When a neutral vanadium-on-Nb antisite defect (site 1 of 2) in niobium tungsten vanadium sulfide (Nb2WVS8) in Pmm2 (supercell size: 24 atoms) is calculated with SCAN+rVV10, the DOS within ~0.4 eV of E_F is 0.352 states/eV per atom, the spin polarization around the Fermi energy is -10.40 %, the M_tot per cell is 3.948 μB and the largest on-site spin moment is 1.416 μB.
When Ti6AsPO in Cm is calculated with mBEEF, the DOS within ~0.4 eV of E_F is 0.650 states/eV per atom.